Calculated properties

CuPt-ordered InSb<sub>0.5</sub>As<sub>0.5</sub>(11-20), 6.7 Å thick layer | DFT (PBEsol) | ⟨d<sub>NN</sub>⟩ 2.682 Å | extent of the slab's atomic coordinates along the surface normal 5.196 Å | minimum nearest-neighbour distance 2.615 Å
orthorhombic ordered Mg<sub>0.5</sub>Zn<sub>0.5</sub>Te(100) (Pmn2<sub>1</sub>, #31), 4.5 Å thick layer | DFT (PBE) | ⟨d<sub>NN</sub>⟩ 2.635 Å | extent of the slab's atomic coordinates along the surface normal 2.799 Å | minimum nearest-neighbour distance 2.592 Å
orthorhombic CuCsCl<sub>2</sub>Br(100) (Cmcm, #63), 7.2 Å thick layer | DFT (PBEsol) | ⟨d<sub>NN</sub>⟩ 2.625 Å | extent of the slab's atomic coordinates along the surface normal 6.715 Å | minimum nearest-neighbour distance 2.281 Å
orthorhombic ordered NiGe<sub>0.5</sub>Si<sub>0.5</sub>(010) (Pmc2<sub>1</sub>, #26), 11.2 Å thick layer | DFT (PBEsol) | ⟨d<sub>NN</sub>⟩ 2.283 Å | extent of the slab's atomic coordinates along the surface normal 9.807 Å | minimum nearest-neighbour distance 2.218 Å
LiCoF4 (P21/c), (010) surface, 4.8 Å film | DFT (PBE) (remark: not the ground state) | ⟨d<sub>NN</sub>⟩ 1.843 Å | extent of the slab's atomic coordinates along the surface normal 4.368 Å | minimum nearest-neighbour distance 1.798 Å
trigonal Sn<sub>3</sub>SeTe<sub>2</sub>(10-10) (P-3m1, #164), 15.1 Å thick layer | DFT (PBEsol) | ⟨d<sub>NN</sub>⟩ 2.938 Å | extent of the slab's atomic coordinates along the surface normal 13.98 Å | minimum nearest-neighbour distance 2.787 Å
trigonal Sn<sub>2</sub>CuAu(11-20) (P-3m1, #164), 8.5 Å thick layer | DFT (PBEsol) | ⟨d<sub>NN</sub>⟩ 2.656 Å | extent of the slab's atomic coordinates along the surface normal 6.382 Å | minimum nearest-neighbour distance 2.625 Å
rhombohedral NbVC<sub>2</sub>(10-10) (R-3m, #166), 4.4 Å thick layer | DFT (PBE) | ⟨d<sub>NN</sub>⟩ 2.008 Å | extent of the slab's atomic coordinates along the surface normal 3.863 Å | minimum nearest-neighbour distance 1.879 Å
orthorhombic AlCuNi(110) (Imm2, #44), 10.5 Å thick layer | DFT (PBE) | ⟨d<sub>NN</sub>⟩ 2.469 Å | extent of the slab's atomic coordinates along the surface normal 8.628 Å | minimum nearest-neighbour distance 2.398 Å
γ''-iron mononitride(110), 4.4 Å thick layer | DFT (PBEsol) (remark: doubtful) | ⟨d<sub>NN</sub>⟩ 1.752 Å | extent of the slab's atomic coordinates along the surface normal 3.053 Å | minimum nearest-neighbour distance 1.731 Å
aluminum antimonide(110), 17.5 Å thick layer | DFT (PBEsol) | ⟨d<sub>NN</sub>⟩ 2.656 Å | extent of the slab's atomic coordinates along the surface normal 15.76 Å | minimum nearest-neighbour distance 2.636 Å
monoclinic CoIrGeSi(001) (P2<sub>1</sub>, #4), 9.4 Å thick layer | r2SCAN meta-GGA | ⟨d<sub>NN</sub>⟩ 2.338 Å | extent of the slab's atomic coordinates along the surface normal 7.682 Å | minimum nearest-neighbour distance 2.254 Å
cubic InPd(110) (Pm-3m, #221), 6.9 Å thick layer | DFT (PBEsol) | ⟨d<sub>NN</sub>⟩ 2.757 Å | extent of the slab's atomic coordinates along the surface normal 4.866 Å | minimum nearest-neighbour distance 2.696 Å
orthorhombic AgIrRu<sub>2</sub>(110) (Pmmm, #47), 6.7 Å thick layer | DFT (PBE) | ⟨d<sub>NN</sub>⟩ 2.642 Å | extent of the slab's atomic coordinates along the surface normal 4.905 Å | minimum nearest-neighbour distance 2.554 Å
Ti<sub>2</sub>CSn MAX phase(11-20) (P6<sub>3</sub>/mmc, #194), 4.8 Å thick layer | DFT (PBE) | ⟨d<sub>NN</sub>⟩ 2.250 Å | extent of the slab's atomic coordinates along the surface normal 3.196 Å | minimum nearest-neighbour distance 2.006 Å
tetragonal ordered In<sub>0.6</sub>Ga<sub>0.4</sub>As(100) (I-4m2, #119), 8.5 Å thick layer | DFT (PBE) | ⟨d<sub>NN</sub>⟩ 2.569 Å | extent of the slab's atomic coordinates along the surface normal 7.163 Å | minimum nearest-neighbour distance 2.461 Å